{"formula": "As₂NiPtSc₂", "sg": "Pm, #6", "xc": "DFT (r2SCAN)", "As 4s orbital occupancy per atom": 1.6, "centre of gravity of the occupied As 4s states with respect to the top of the valence band [eV]": -12.00, "As 4p orbital occupancy per atom": 4.0, "centre of gravity of the occupied As 4p states with respect to the top of the valence band [eV]": -4.03}
{"formula": "BaCa₃Pt", "sg": "Pmn2₁, #31", "xc": "r²SCAN+rVV10", "Ba 5p orbital occupancy per atom": 6.0, "Ba 5p-band center vs. EF (occupied states) [eV]": -14.35, "Pt 5d orbital occupancy per atom": 9.5, "Pt 5d-band center vs. EF (occupied states) [eV]": -3.32}
{"formula": "Ca₂Ge₂In₃", "sg": "Cmmm, #65", "xc": "DFT (r2SCAN)", "In 5s orbital occupancy per atom": 1.3, "In 5s-band center vs. EF (occupied states) [eV]": -4.89, "In 5p orbital occupancy per atom": 2.0, "In 5p-band center vs. EF (occupied states) [eV]": -2.95, "Ge 4s orbital occupancy per atom": 1.5, "Ge 4s-band center vs. EF (occupied states) [eV]": -8.75}
{"formula": "Ge₂Ir₂Tb", "sg": "P4/nmm, #129", "xc": "DFT (r2SCAN)", "Tb 5d orbital occupancy per atom": 2.1, "Tb 5d-band center vs. EF (occupied states) [eV]": -2.86, "Ir 5d orbital occupancy per atom": 8.1, "Ir 5d-band center vs. EF (occupied states) [eV]": -3.16, "Ge 4s orbital occupancy per atom": 1.3, "Ge 4s-band center vs. EF (occupied states) [eV]": -9.71}
{"formula": "Ba₃CuO₉Ta₂", "sg": "C2/m, #12", "xc": "r²SCAN+U", "Ba 5p orbital occupancy per atom": 5.9, "centre of gravity of the occupied Ba 5p states with respect to the top of the valence band [eV]": -10.42, "Cu 3d orbital occupancy per atom": 9.2, "centre of gravity of the occupied Cu 3d states with respect to the top of the valence band [eV]": -3.23, "Ta 5d orbital occupancy per atom": 2.5, "centre of gravity of the occupied Ta 5d states with respect to the top of the valence band [eV]": -3.41}
{"formula": "Ba₂HgNpS₆", "sg": "P2₁/c, #14", "xc": "r²SCAN+rVV10", "Ba 5p orbital occupancy per atom": 6.0, "centre of gravity of the occupied Ba 5p states with respect to the top of the valence band [eV]": -11.87, "Hg 5d orbital occupancy per atom": 9.9, "centre of gravity of the occupied Hg 5d states with respect to the top of the valence band [eV]": -6.39, "Np 6d orbital occupancy per atom": 2.9, "Np 5f orbital occupancy per atom": 3.9}
{"formula": "Ag₈LaSn₃", "sg": "P3m1, #156", "xc": "DFT (r2SCAN)", "Sn 5s orbital occupancy per atom": 1.7, "Sn 5s-band center vs. EF (occupied states) [eV]": -6.86, "Sn 5p orbital occupancy per atom": 2.8, "Sn 5p-band center vs. EF (occupied states) [eV]": -2.95}
{"formula": "In₂PdPt₉", "sg": "P4/mmm, #123", "xc": "DFT (r2SCAN)", "Pd 4d orbital occupancy per atom": 9.2, "Pd 4d-band center vs. EF (occupied states) [eV]": -2.76, "Pt 5d orbital occupancy per atom": 9.0, "Pt 5d-band center vs. EF (occupied states) [eV]": -3.23, "In 5s orbital occupancy per atom": 1.1, "In 5s-band center vs. EF (occupied states) [eV]": -6.93}
{"formula": "MnSi₂Zr", "sg": "Immm, #71", "xc": "DFT (r2SCAN)", "Zr 4d orbital occupancy per atom": 3.3, "Zr 4d-band center vs. EF (occupied states) [eV]": -2.62, "Mn 3d orbital occupancy per atom": 5.9, "Mn 3d-band center vs. EF (occupied states) [eV]": -2.31, "Si 3p orbital occupancy per atom": 2.9, "Si 3p-band center vs. EF (occupied states) [eV]": -3.73}
{"formula": "At₃Te", "sg": "C2/m, #12", "xc": "r²SCAN+rVV10", "Te 5s orbital occupancy per atom": 1.9, "centre of gravity of the occupied Te 5s states with respect to the top of the valence band [eV]": -11.29, "Te 5p orbital occupancy per atom": 3.8, "centre of gravity of the occupied Te 5p states with respect to the top of the valence band [eV]": -3.22, "At 6p orbital occupancy per atom": 5.0, "centre of gravity of the occupied At 6p states with respect to the top of the valence band [eV]": -2.00}
{"formula": "La₆Rh₄Y", "sg": "P1, #1", "xc": "DFT (r2SCAN)", "La 5d orbital occupancy per atom": 2.2, "La 5d-band center vs. EF (occupied states) [eV]": -1.86, "La 4f orbital occupancy per atom": 0.2, "La 4f-band center vs. EF (occupied states) [eV]": -1.95, "Y 4d orbital occupancy per atom": 1.9, "Y 4d-band center vs. EF (occupied states) [eV]": -1.93}
{"formula": "AuMo₄Ta₅", "sg": "P4/mmm, #123", "xc": "DFT (r2SCAN)", "Ta 5d orbital occupancy per atom": 3.9, "Ta 5d-band center vs. EF (occupied states) [eV]": -2.29, "Mo 4d orbital occupancy per atom": 5.4, "Mo 4d-band center vs. EF (occupied states) [eV]": -2.16, "Au 5d orbital occupancy per atom": 9.4, "Au 5d-band center vs. EF (occupied states) [eV]": -5.67}
{"formula": "C10H9Cl2NO3", "sg": "P-1", "xc": "r²SCAN+rVV10", "N 2p orbital occupancy per atom": 1.8, "centre of gravity of the occupied N 2p states with respect to the top of the valence band [eV]": -7.94, "Cl 3p orbital occupancy per atom": 5.0, "centre of gravity of the occupied Cl 3p states with respect to the top of the valence band [eV]": -3.60}
{"formula": "ordered CsGaTe₀.₅S₁.₅", "sg": "Cm, #8", "xc": "r²SCAN+rVV10", "Cs 5p orbital occupancy per atom": 6.0, "centre of gravity of the occupied Cs 5p states with respect to the top of the valence band [eV]": -8.00, "Ga 4s orbital occupancy per atom": 1.0, "centre of gravity of the occupied Ga 4s states with respect to the top of the valence band [eV]": -6.95, "Ga 4p orbital occupancy per atom": 1.8, "Te 5s orbital occupancy per atom": 1.7}
{"formula": "Br₈GeIn₆", "sg": "R3̄, #148", "xc": "r²SCAN+rVV10", "In 5s orbital occupancy per atom": 1.9, "centre of gravity of the occupied In 5s states with respect to the top of the valence band [eV]": -2.53, "In 5p orbital occupancy per atom": 0.9, "Ge 4s orbital occupancy per atom": 1.9, "centre of gravity of the occupied Ge 4s states with respect to the top of the valence band [eV]": -6.40, "Ge 4p orbital occupancy per atom": 1.7}
{"formula": "CuGaNbRh", "sg": "F4̄3m, #216", "xc": "DFT (r2SCAN)", "Nb 4d orbital occupancy per atom": 4.3, "centre of gravity of the occupied Nb 4d states with respect to the top of the valence band [eV]": -2.69, "Rh 4d orbital occupancy per atom": 8.2, "centre of gravity of the occupied Rh 4d states with respect to the top of the valence band [eV]": -3.09, "Cu 3d orbital occupancy per atom": 9.7, "centre of gravity of the occupied Cu 3d states with respect to the top of the valence band [eV]": -3.18}
{"formula": "AgF₆IrNi", "sg": "P3̄1c, #163", "xc": "r²SCAN+U", "Ag 4d orbital occupancy per atom": 9.9, "centre of gravity of the occupied Ag 4d states with respect to the top of the valence band [eV]": -1.36, "Ni 3d orbital occupancy per atom": 8.2, "centre of gravity of the occupied Ni 3d states with respect to the top of the valence band [eV]": -3.76, "Ir 5d orbital occupancy per atom": 7.0, "centre of gravity of the occupied Ir 5d states with respect to the top of the valence band [eV]": -1.82}
{"formula": "Sr2ZnGe2Si", "sg": "P63/mmc", "xc": "DFT (r2SCAN)", "Zn 3d orbital occupancy per atom": 10, "Zn 3d-band center vs. EF (occupied states) [eV]": -7.70, "Ge 4s orbital occupancy per atom": 1.5, "Ge 4s-band center vs. EF (occupied states) [eV]": -8.96, "Ge 4p orbital occupancy per atom": 3.1, "Ge 4p-band center vs. EF (occupied states) [eV]": -3.27}
{"formula": "Sr3Pt7Zn2", "sg": "R-3m", "xc": "DFT (r2SCAN)", "Pt 5d orbital occupancy per atom": 9.3, "Pt 5d-band center vs. EF (occupied states) [eV]": -3.11, "Zn 3d orbital occupancy per atom": 10, "Zn 3d-band center vs. EF (occupied states) [eV]": -7.42}
{"formula": "Br₂Cs₂F₂Pb", "sg": "I4/mmm, #139", "xc": "r²SCAN+rVV10", "Cs 5p orbital occupancy per atom": 6.0, "centre of gravity of the occupied Cs 5p states with respect to the top of the valence band [eV]": -7.01, "Pb 6s orbital occupancy per atom": 1.9, "centre of gravity of the occupied Pb 6s states with respect to the top of the valence band [eV]": -5.96, "Pb 6p orbital occupancy per atom": 0.9, "centre of gravity of the occupied Pb 6p states with respect to the top of the valence band [eV]": -3.34}
{"formula": "Sc2PdCuIn4", "sg": "Amm2", "xc": "DFT (r2SCAN)", "In 5s orbital occupancy per atom": 1.1, "In 5s-band center vs. EF (occupied states) [eV]": -6.29, "In 5p orbital occupancy per atom": 2.4, "In 5p-band center vs. EF (occupied states) [eV]": -3.18}
{"formula": "AmCl₃Cs", "sg": "P4/mbm, #127", "xc": "r²SCAN+rVV10", "Cl 3p orbital occupancy per atom": 5.5, "centre of gravity of the occupied Cl 3p states with respect to the top of the valence band [eV]": -5.43}
{"formula": "F₆FePa", "sg": "Immm, #71", "xc": "r²SCAN+U", "Fe 3d orbital occupancy per atom": 6.1, "centre of gravity of the occupied Fe 3d states with respect to the top of the valence band [eV]": -4.70, "Pa 6d orbital occupancy per atom": 1.1, "centre of gravity of the occupied Pa 6d states with respect to the top of the valence band [eV]": -7.26, "Pa 5f orbital occupancy per atom": 1.7, "centre of gravity of the occupied Pa 5f states with respect to the top of the valence band [eV]": -2.46}
{"formula": "C₁₄H₁₀CdN₁₂S₂", "sg": "C2/c, #15", "xc": "r²SCAN+rVV10", "Cd 4d orbital occupancy per atom": 10, "centre of gravity of the occupied Cd 4d states with respect to the top of the valence band [eV]": -6.79, "C 2p orbital occupancy per atom": 2.4, "centre of gravity of the occupied C 2p states with respect to the top of the valence band [eV]": -5.24, "N 2p orbital occupancy per atom": 3.4, "centre of gravity of the occupied N 2p states with respect to the top of the valence band [eV]": -4.11}